Formula & Case & Method & Remark & Result \\
\hline
a-In-Ga-O (cation ratio In:Ga = 2:1) & In atom (with a share of the trapped electrons; neighbours O at 2.07, 2.12 and 2.21 Å; nearest metal Ga at 2.58 Å; 1.93 Å from the defect) at an O vacancy holding one H (charge -1; as H on metal; the missing O was bonded to 2 In and 2 Ga; nearest metals In at 1.9 Å, Ga at 1.9 Å, Ga at 2.1 Å, In at 2.6 Å and Ga at 3.5 Å) & LAK on r²SCAN geometries & such values missed their lab check, which had only other elements; a learned potential made the glass; metals trap two of the electrons, and in HSE06 such forms are almost never as stable as charge +1 & QCC C_Q for In-115 -433 MHz; η (EFG) 0.30 \\
H/Si(001)-(2×1) (fully covered apart from the reacting sites) & band of the Si-Cl stretch of Cl bonded to Si (one mode per cell) at the reacting site after the step BCl3(g) → BCl2* + Cl* (at the two atoms of one dimer (bare Si and bare Si)), in-plane cell area of 2.4 nm² & r²SCAN+rVV10 & the product may have lower forms & mean length of the bonds involved in the stretch 2.082 Å; Cartesian interatomic force constant along the bond 13.2 eV/Å² \\
4H-CSi & Ti_{Si}–O_{i} pair, energetically preferred configuration in each charge state & DD-r²SCAN & not checked against measurements & ε(0/2-) − Ev 2.66 eV; dε(0/-2)/dP, referenced to the VBM 0 meV/GPa; pressure derivative of the (0/-2) level depth below the conduction-band minimum 3 meV/GPa \\
bare m-HfO2(-111) surface & one impact of a neutral 50 eV Ar atom, incidence at 75° to the normal, projectile path 1.67 Å from Hf 0.9 Å under the surface top and 1.94 Å from O 0.4 Å under the surface top, 0 K slab, when the force on the projectile is greatest & PBEsol on r²SCAN geometries & not checked against measurements; one trajectory, not a mean & system potential energy measured from that of the unperturbed target and the free projectile 5.46 eV \\
NH2/H-terminated GaN(10-10) (one NH2 on each surface Ga, one H on each surface N) & band of the bend of NH bonded to Ga and Si (the higher in wavenumber of 2 such; one mode per cell) at the reacting site after the step N-H* + SiMe3(NMe2) → N-SiMe3* + HNMe2, in-plane cell area of 1.0 nm² & DFT (PBEsol) & not checked against measurements; another conformer than in r2SCAN+rVV10; the product may have lower forms & surface-normal component of the infrared intensity per cell 26 km/mol \\
shorted FeCAP made of (001)-oriented Pca21 Hf0.5Zr0.5O2 and W(110) electrodes & 8 cation planes thick, ordered alloy, bcc W strained to fit the film, abrupt single-domain model, polarization counted from cubic fluorite, polarized from bottom to top, with one added O atom in the top electrode, one per 79 Å², neutral cell & r²SCAN+rVV10 & not checked against measurements & raw formation energy of an added O atom with respect to O2 at 0 K -1.46 eV; defect-induced Bader electron gain of the bottom electrode's own atoms -0.05; electrons transferred from defect to top-electrode atoms (Bader) -1.13; Bader charge of the added O -1.18 e; depth of the added O past the electrode's first metal plane 1.18 Å \\
TiN(111) with NH adsorbed at 100% of the lattice positions that the next N atoms would occupy & O atom (bonded to Ti of the surface; accepting an H bond from N) of reacted O3 (split into HO2 (with H from the slab, on Ti) and O (on Ti)), surface coverage 1.08 nm⁻² & r²SCAN on r²SCAN+rVV10 geometries & an idealized termination; other products may be lower & net Bader charge of the oxygen atom in the ground state -0.99 e; O Bader charge (core-hole state, incl. hole charge) -0.64 e; adsorbate Bader electron gain in the core-hole state (overstates charge transfer) 0.61 \\
bare C54-TiSi2(001) & surface Ti atom (bonded to 8 Si, and to N of the adsorbate; 0.1 Å above the adsorbate-free surface's top heavy atom) beside reacted ZrCp(NMe2)3 (split into C9H17N2Zr (on Si and Ti) and C2H6N (on Ti)), coverage 0.64 per nm² & r²SCAN ΔSCF on r²SCAN+rVV10 geometries & its lab check passed, but had no case like this; the thin slab distorts; the surface is metastable, as it has a lower form; its calibration, in a metal, may not carry over; other products may be lower & Ti 2p3/2 binding energy (referenced to the Fermi level, calibrated to one measured line) 454.13 eV \\
surface reaction HCOOH* → CHOH* + O* on the (211) face of iridium at an initial methylcyclopentadienyl (MeCp) coverage of 1.6 nm⁻² & in-plane cell area 1.82 nm² & harmonic transition-state theory on optB88-vdW//rev-vdW-DF2 & the same calculation in rev-vdW-DF2 missed its lab check on clean surfaces' barriers & log10 of the forward rate constant in s⁻¹ at 200 °C 6.7; log10 of the forward rate constant in s⁻¹ at 300 °C 7.7; log10 of the forward rate constant in s⁻¹ at 400 °C 8.4; log10 of the site-normalized backward rate constant in s⁻¹ at unit coverages, 300 °C 2.3 \\
amorphous oxide with a metal composition of In:Ga:Zn = 10:1:1 & Ga atom (bonded to 4 O; 1.97 Å from the defect) at an O vacancy (charge +2; the missing O was bonded to 3 In and 1 Ga; nearest metals Ga at 2.0 Å, In at 2.3 Å, In at 2.4 Å, In at 2.9 Å and In at 3.5 Å) & HSE06 on r²SCAN geometries & such values missed their lab check; a learned potential made the glass; includes a lasting rearrangement of the glass; the sign means little, as η is near 1 & gallium-71 quadrupolar coupling C_Q -15.2 MHz \\
a-In-Ga-O (cation ratio In:Ga = 1:1) & hydroxyl's O at interstitial H (charge +1) & r²SCAN with half a core hole & such values missed their lab check; a learned potential made the glass; some sites include a lasting rearrangement of the glass & site-averaged O K-edge XANES centroid for O coordinated by 2 In (5 sites, range 528–548 eV, broadening 1 eV, aligned to the experimental ZnO peak) 539.89 eV; center of gravity of the O K-edge absorption between 528 and 548 eV, averaged over the 9 sites with 2 In and 1 Ga nearest neighbors (1 eV broadening, calibrated against the experimental ZnO peak) 540.30 eV; site-averaged O K-edge XANES centroid for O coordinated by 3 In (5 sites, range 528–548 eV, broadening 1 eV, aligned to the experimental ZnO peak) 539.81 eV; center of gravity of the O K-edge absorption between 528 and 548 eV, averaged over the 9 sites with 1 In and 1 Ga nearest neighbors (1 eV broadening, calibrated against the experimental ZnO peak) 540.38 eV; mean shift of the O K-edge absorption onset relative to the same atom in the defect-free structure (32 sites) 1.95 eV; O K-edge absorption onset shift relative to the same atom without the defect, minimum over 32 sites 0.74 eV \\
a-In-Ga-O (cation ratio In:Ga = 1:5) & O atom (bonded to 3 Ga; 2.92 Å from the defect) at an O vacancy (charge 0; the missing O was bonded to 1 In and 2 Ga; nearest metals Ga at 1.6 Å, Ga at 2.1 Å, In at 2.2 Å, Ga at 3.0 Å and Ga at 3.3 Å) & HSE06 on r²SCAN geometries & such values missed their lab check; a learned potential made the glass & C_Q(¹⁷O) 4.98 MHz \\
Si0.5Ge0.5(100), with OH on each dimer's Si and H on its Ge, on alternate sides of the row & F atom (in F4S, which has no bond to the surface; bonded to S; accepting an H bond from O; one of 2 alike) of reacted SF6 (split into F4S (with no bond to the surface) and 2 × F (on Si)), coverage 0.82 per nm² & HSE06 ΔSCF on r²SCAN+rVV10 geometries & not checked against measurements; one random arrangement of the alloy; other products may be lower; less sure, as electrons probably drifted into a level that the hole pulls down & F 1s BE shift (reference: F attached to S in SF6 vapor) -4.94 eV \\
the reaction Hf(NH3)Cl* → Hf(NH2)Cl* + H* on Hf/N-terminated HfN(100) & - & optB88-vdW//rev-vdW-DF2 & this method puts whole depositions too far uphill & surface reaction energy ΔE, each adsorbate in its own cell -1.96 eV \\
initially clean rutile SnO2(110) with 4.7 adsorbed HBr molecules per nm² & surface area of 1.29 nm² per cell & r²SCAN+rVV10 & from a provisional projection; sensitive to the slab's thickness & initial-state average ICOHP of the back bonds to O left unbroken, for surface Sn that gains 1 added Br neighbors -5.00 eV; bond-averaged ICOHP for intact back bonds from surface Sn with 1 added Br to neighboring O, after modification -4.51 eV \\
baddeleyite (O2Zr) & Ir_{Zr} defect, net spin moment: 4 μB for charge +3, 3 μB for charge +2 & hybrid DFT (HSE06) & the spin is unsure; from an extrapolated curve; such values missed their lab check & Franck–Condon shift dFC in charge state +3, from the geometry of charge state +2 1.02 eV; mean number of phonons emitted (Huang–Rhys factor) on relaxing in charge state +3 from the charge +2 geometry 26 \\